DFT results

Si, complex of a substitutional zinc atom and iron at an interstitial site, charge 0, spin 2, about Cs symmetry, nucleus: Fe with 1 Zn at 2.41 Å and 9 Si at 2.48 to 2.91 Å, part of the defect and with the most spin | HSE06 | spin-up minus spin-down electron count in the atom's Voronoi cell 3.156 electrons | PAW-sphere s spin population of the atom 0.020 electrons | atomic p spin population ρp (PAW sphere) 0.021 electrons | atomic d spin population ρd (PAW sphere) 3.082 electrons